Crystal  Space group  Case  Method  Remark  Principal ¹⁷O hyperfine value (smallest in size) [MHz]  Principal ¹⁷O hyperfine value (middle in size) [MHz]  Principal ¹⁷O hyperfine value (largest in size) [MHz]  Core-polarization part of the isotropic ¹⁷O hyperfine coupling [MHz]
monoclinic HfO2  P21/c  Co on Hf's site, charge +1, spin 1, about C1 symmetry, nucleus: O with 1 Co at 1.83 Å and 2 Hf at 2.11 to 2.16 Å, 1.83 Å from the atom with the most spin  HSE06  a lower, rearranged state exists; the ground state is unsure  -4.44  9.39  -21.6  1.81
alpha-quartz silica  -  B-F pair (B_Si–F_O), charge -1, spin 1/2, about C1 symmetry, nucleus: O with 2 Si at 1.61 Å, 3.91 Å from the atom with the most spin  HSE06  this charge is never the stable one  -4.03  -4.06  -6.02  0.35
alpha-aluminum oxide  -  Al monovacancy (V_Al), charge -1, spin 1, about C1 symmetry, nucleus: O with 3 Al at 1.76 to 1.86 Å, 2.82 Å from the atom with the most spin  HSE06  -  0.32  0.79  -5.36  1.56